First-principles data

r²SCAN predicts that Cs2NaNpF6 (Fm-3m) has a calculated band gap of 1.90 eV.
HSE06 predicts that Au3Pd4Sb (I4/mmm, tetragonal) has a calculated band gap of 0.00 eV.
HSE06 gives Mn2PtTe6 (P-31m, trigonal) a calculated band gap of 0.00 eV.
r²SCAN gives AgGa12Sc3 (P4/mmm, tetragonal) a calculated band gap of 0.00 eV.
HSE06 gives CeTh3O8 (Pm-3m) a calculated band gap of 3.46 eV.
r2SCAN+U predicts that Li4MnV3O8 (C2/m) has a calculated band gap of 0.72 eV.
HSE06 gives InGeF5 (Immm) a calculated band gap of 4.04 eV.
HSE06 gives K3MnCr2Se6 (C2/m) a calculated band gap of 0.35 eV.
HSE06 gives C13H10BrNO (P21) a calculated band gap of 3.06 eV.
r²SCAN predicts that NbPt2Rh4 (P1, triclinic) has a calculated band gap of 0.00 eV.
r²SCAN predicts that Au5Pt (Cmmm, orthorhombic) has a calculated band gap of 0.00 eV.
HSE06 predicts that Al2GeO6Sr (C2/c, monoclinic) has a calculated band gap of 5.61 eV.